| Compound | Case | Method | Remark | Result |
|---|---|---|---|---|
| loss of one H atom from adsorbed C2H2 to the surface, forming CHC* and H*, on Si-terminated CoSi2(111) | - | harmonic transition-state theory on RPBE//rev-vdW-DF2 | - | decadic logarithm of the forward rate coefficient in s⁻¹ at 200 °C -4.2; decadic logarithm of the forward rate coefficient in s⁻¹ at 300 °C -1.1; decadic logarithm of the forward rate coefficient in s⁻¹ at 400 °C 1.0; log10 of the backward rate constant in site⁻¹ s⁻¹ at 300 °C and unit coverages 5.0; log10 of the probability of reaction per surface impingement from the gas at 300 °C -2.9 |
| a-InGaZnO4 model prepared by cooling at 3 K/ps | Zn atom (bonded to 4 O; 3.95 Å from the defect) at an O vacancy (charge 0; the missing O was bonded to 2 Ga and 1 Zn; nearest metals Zn at 1.4 Å, Ga at 1.6 Å, Ga at 2.6 Å, Ga at 3.2 Å and Zn at 3.5 Å) | LAK on r2SCAN geometries | such values missed their lab check; a learned potential made the glass | ⁶⁷Zn C_Q 38.7 MHz |
| the reaction CH2C(O)CHCC* → CCCHCO* + CH2* on Co(0001) | - | harmonic transition-state theory on r2SCAN+rVV10//rev-vdW-DF2 | the same calculation in rev-vdW-DF2 missed its lab check on barriers; its magnetic state may differ from rev-vdW-DF2's | log10 of the backward rate constant in site⁻¹ s⁻¹ at 300 °C and unit coverages 12.1 |
| (001)-oriented polar orthorhombic Hf0.5Zr0.5O2 (space group Pca2_1) between short-circuited tantalum-terminated TaN(111) electrodes | 6 cation layers, ordered alloy, rock-salt TaN strained to match the film, abrupt interfaces, single domain, polarization referenced to cubic fluorite | spin-polarized r2SCAN+rVV10 on geometries relaxed without spin | the same calculation in HSE06 missed its lab check; the film is so thin that its interfaces distort its middle; an electrode reconstructed | φBn at the interface where P points from the electrode into the film 1.09 eV; electron SBH at the interface on the head side of the polarization vector 1.65 eV; φBp at the interface where P points from the electrode into the film 3.58 eV; hole SBH at the interface on the head side of the polarization vector 3.02 eV |
| isolated neutral Ba–Lu atom pair | most stable electronic state found within the spin-unrestricted approach | scalar-relativistic r2SCAN | - | total spin squared ⟨S²⟩ at an interatomic distance of 0.4 Å 0.76; total spin squared ⟨S²⟩ at an interatomic distance of 0.45 Å 0.76; total spin squared ⟨S²⟩ at an interatomic distance of 0.5 Å 1.75; total spin squared ⟨S²⟩ at an interatomic distance of 0.6 Å 1.75; total spin squared ⟨S²⟩ at an interatomic distance of 0.7 Å 0.75; total spin squared ⟨S²⟩ at an interatomic distance of 0.8 Å 0.77 |
| clean Cu(111) surface | reaction [C2HN3]H* + RuO4 → [C2HN3]ORuO2(OH)* at a full inhibitor layer of 1,2,4-triazole (bound by triazole → C2H2N3* + ½ H2; 5.4 per nm²), supercell area 1.48 nm², p_gas = 10 Pa | transition-state theory on r2SCAN+rVV10 | not checked against measurements; from a constrained structure, not a true saddle; with estimated vibrations | log10(net TOF / s⁻¹) at 150 °C, without competing reactions -9.3; log10(net TOF / s⁻¹) at 250 °C, without competing reactions -7.3; log10(net TOF / s⁻¹) at 350 °C, without competing reactions -6.0 |
| aqueous conversion of [Mn(OH)3(H2O)3] (octahedral, quintet) to [Mn(OH)3(H2O)] (square planar, quintet) | mass-balanced with liquid-phase water | LC-ωPBE-D3(BJ)/SMD//B3LYP-D4 with no outer waters | not checked against measurements | standard free energy change ΔG° at 25 °C 4.1 kJ/mol |
| ZnO:Li,In (8.33 and 8.33 cat%, respectively), layered hexagonal structure with the layers fixed flat | cell and ions relaxed to zero stress, single Zn40Li4In4O48 SQS cell | r2SCAN+rVV10 | - | effective coordination number of oxygen 4.4; mean bond length at O sites 2.031 Å |
| clean Ru(0001) surface | C atom (bonded to 3 H and O) of intact adsorbed MeOH, areal coverage of 0.99 per square nanometer | r2SCAN on r2SCAN+rVV10 geometries | - | Bader charge on C in the ground state 0.40 e; Bader charge of C with the core hole (hole charge included) -0.66 e; gain in QTAIM electron population of the adsorbate due to the core hole (exaggerates the charge transfer) 0.42 |
| reaction [CH3][N]1[SiH]2[N]([CH3])[C]12[CH3]* → cyclo[C(CH3)(NCH3)N(CH3)SiH]* on Ir(111) | - | harmonic transition-state theory on RPBE//rev-vdW-DF2 | it probably has a faster way to split; further bonds break past the saddle | log10 of the probability of reaction per surface impingement from the gas at 300 °C 0.0 |
| glassy ZrO2 | one Ar atom, at the bottleneck of one simulation cell, within a ring of 5 Zr and 5 O, centered 1.74 Å from the nearest atom of the unperturbed glass, shortest contact Ar···O 2.36 Å | r2SCAN+rVV10 | not checked against measurements; a learned potential made the glass; bonds of the glass change; a lower path may be missing | permeation energy barrier ΔE_perm (top of the easiest pathway through the glass, with the free gas as zero) 5.87 eV; migration barrier from the lowest-energy site to the highest saddle point on the most favorable path through the glass 4.63 eV; ΔE_ZPE for the barrier to permeation 0.04 eV |
| gas-phase reaction La(OAc)3 → La(OAc)2 + OAc | - | a collision-limit estimate on ωB97M-V//PBE0-D3(BJ) | not checked against measurements; the functionals disagree widely | log10 of an upper bound on the high-pressure rate constant in s⁻¹ at 200 °C -46.6; log10 of an upper bound on the high-pressure rate constant in s⁻¹ at 300 °C -35.1; log10 of an upper bound on the high-pressure rate constant in s⁻¹ at 400 °C -27.0 |